Ti3Sn [Pm-3m]; PBEsol; a-axis length 4.113 Å
TaPO5 [P4/nmm]; r²SCAN; a-axis length 6.453 Å; c 3.997 Å
Mg2CdZn3S6 [Cm, #8], Cl incorporated on the S sublattice (Cl(S)) (next to 2 Cd and 2 Zn), 1 of 12 replaced; r²SCAN; a-axis length 20.89 Å; lattice parameter b 3.863 Å; c 6.465 Å; average nearest-neighbor distance at the 4-coordinate dopant site 2.580 Å; ΔV_atom/V_atom 1.056 %
C11b Ti2Pd, W incorporated on the Pd sublattice (W(Pd)), W doping level: 11.1%; r²SCAN; a-axis length 3.106 Å; c 9.904 Å; average nearest-neighbor distance at the 8-coordinate dopant site 2.706 Å; ΔV_atom/V_atom -0.061 %
Fe3Al2Si3 [P-1], Pd substituting for Fe (8-fold site), 1 in 12; r²SCAN; a-axis length 4.602 Å; lattice parameter b 6.328 Å; c 7.468 Å; average nearest-neighbor distance at the 8-coordinate dopant site 2.545 Å; ΔV_atom/V_atom 2.629 %
La2Ir2Ni [C2/m, #12], Co incorporated on the Ir sublattice (Co(Ir)), 1 of 12 replaced; r²SCAN; a-axis length 7.077 Å; lattice parameter b 8.652 Å; c 4.270 Å; average nearest-neighbor distance at the 10-coordinate dopant site 2.862 Å; ΔV_atom/V_atom -0.776 %
Mg2CdS2Se [Cmc2_1, #36]; r²SCAN; a-axis length 12.41 Å; lattice parameter b 7.130 Å; c 6.662 Å; density ρ 3.426 g/cm3; mean NN distance 2.484 Å; average distance between Mg and its 4 nearest neighbours 2.477 Å
Cs2CoSiO4 [Cmc21], B substituting for Si, 1 in 4; r²SCAN; a-axis length 5.772 Å; lattice parameter b 12.43 Å; c 8.064 Å; average nearest-neighbor distance at the 4-coordinate dopant site 1.500 Å; ΔV_atom/V_atom -2.096 %
Zr5Ni4Al [P4/m, #83], Sc incorporated on the Zr sublattice (Sc(Zr)) (4-fold site), 1 of 15 replaced; r²SCAN; a-axis length 7.176 Å; c 3.304 Å; average nearest-neighbor distance at the 4-coordinate dopant site 2.792 Å; ΔV_atom/V_atom 0.047 %
karrooite (MgTi2O5) [Cmcm], Ag substituting for Ti, 1 in 12; HSE06; a-axis length 3.756 Å; lattice parameter b 9.736 Å; c 9.978 Å; average nearest-neighbor distance at the 6-coordinate dopant site 2.048 Å; ΔV_atom/V_atom 1.177 %
W5Si3 [C2/c, #15], In incorporated on the W sublattice (In(W)) (6-fold site), 1 of 20 replaced; r²SCAN; a-axis length 10.84 Å; lattice parameter b 9.634 Å; c 4.983 Å; average nearest-neighbor distance at the 6-coordinate dopant site 2.645 Å; ΔV_atom/V_atom 1.188 %
MgPd3P, (010) film, about 8 Å thick (on the ordered crystal's own axes); PBEsol; a-axis length 5.809 Å; lattice parameter b 6.876 Å; mean NN distance 2.357 Å; height difference Δz between the highest and lowest atoms 6.040 Å
tetragonal PdO [P4_2/mmc, #131], P incorporated on the O sublattice (P(O)), 1 of 16 replaced; r²SCAN; a-axis length 3.071 Å; c 5.443 Å; average nearest-neighbor distance at the 4-coordinate dopant site 2.153 Å; ΔV_atom/V_atom 2.625 %
ZrPS [C2/m, #12]; r²SCAN; a-axis length 6.072 Å; lattice parameter b 12.40 Å; c 3.577 Å
L12 MnNi3 [Pm-3m, #221], Ga incorporated on the Ni sublattice (Ga(Ni)), 1 of 24 replaced; r²SCAN; a-axis length 3.560 Å; average nearest-neighbor distance at the 12-coordinate dopant site 2.544 Å; ΔV_atom/V_atom 0.986 %
ZrPd14Bi [P4/mmm, #123]; r²SCAN; a-axis length 5.662 Å; c 7.863 Å
AuAg4, (001) film, about 10 Å thick ({100} on the underlying cubic axes); PBEsol; a-axis length 2.852 Å; mean NN distance 2.839 Å; height difference Δz between the highest and lowest atoms 8.118 Å
Rb2NbSeCl5 [I4mm, #107]; r²SCAN; a-axis length 7.139 Å; c 10.31 Å
CoNiCuAl2 [P3m1, #156]; r²SCAN; a-axis length 3.927 Å; c 4.849 Å
Sc3Zn8Al [R3m, #160], Sn incorporated on the Al sublattice (Sn(Al)), 1 of 4 replaced; r²SCAN; a-axis length 5.191 Å; c 25.23 Å; average nearest-neighbor distance at the 16-coordinate dopant site 3.113 Å; ΔV_atom/V_atom 1.122 %
Pd2AuSe3 [P-3m1, #164], Sb incorporated on the Au sublattice (Sb(Au)), 1 of 6 replaced; r²SCAN; a-axis length 7.425 Å; c 5.068 Å; average nearest-neighbor distance at the 6-coordinate dopant site 2.855 Å; ΔV_atom/V_atom 0.764 %
CuAu-ordered CuInS2, Br incorporated on the S sublattice (Br(S)), 1 of 16 replaced; r²SCAN; a-axis length 3.983 Å; c 5.508 Å; average nearest-neighbor distance at the 4-coordinate dopant site 2.820 Å; ΔV_atom/V_atom 2.976 %
chalcopyrite ZnSiAs2 [I-42d]; r²SCAN; a-axis length 5.611 Å; c 10.91 Å; vs expt.: a = 5.61, c = 10.88 Å (chalcopyrite, 298 K)
TiNb2Mo4Al [R-3m, #166], Cr incorporated on the Mo sublattice (Cr(Mo)) (14-fold site), 1 of 16 replaced; PBEsol; a-axis length 4.467 Å; c 21.71 Å; average nearest-neighbor distance at the 14-coordinate dopant site 2.891 Å; ΔV_atom/V_atom -0.616 %
NaHF2 [R-3m, #166], Pb incorporated on the Na sublattice (Pb(Na)), 1 of 8 replaced; r²SCAN (remark: doubtful); a-axis length 3.604 Å
Mg2Sn2PAs3 [C2, #5]; r²SCAN; a-axis length 13.23 Å; lattice parameter b 6.065 Å; c 6.028 Å
Ni9SiSb2 [P4/mmm, #123]; r²SCAN; a-axis length 3.631 Å; c 10.79 Å
Hf2Zr3Se7Te3 [Cm, #8]; r2SCAN+D3(BJ); a-axis length 23.60 Å; lattice parameter b 3.837 Å; c 9.269 Å; density ρ 6.368 g/cm3; mean NN distance 2.711 Å; angle between the a and c axes of the conventional cell 103.3 °
Nb5SnGe2 [Fmmm, #69], Ta incorporated on the Nb sublattice (Ta(Nb)) (site 2 of 3), 1 of 20 replaced; r²SCAN; a-axis length 9.635 Å; lattice parameter b 9.645 Å; c 12.15 Å; average nearest-neighbor distance at the 11-coordinate dopant site 2.974 Å; ΔV_atom/V_atom -0.099 %
W2Mo2Co [Cm, #8]; r²SCAN; a-axis length 9.792 Å; lattice parameter b 3.130 Å; c 6.923 Å; density ρ 13.69 g/cm3; mean NN distance 2.657 Å; angle between the a and c axes of the conventional cell 135.0 °
GeSb2SeTe3 [Pm, #6]; r2SCAN+rVV10; a-axis length 7.229 Å; lattice parameter b 4.188 Å; c 14.06 Å; density ρ 6.165 g/cm3; mean NN distance 2.899 Å; angle between the a and c axes of the conventional cell 100.2 °
MnRh6Pt [Pmmm, #47]; r²SCAN; a-axis length 3.819 Å; lattice parameter b 5.400 Å; c 5.400 Å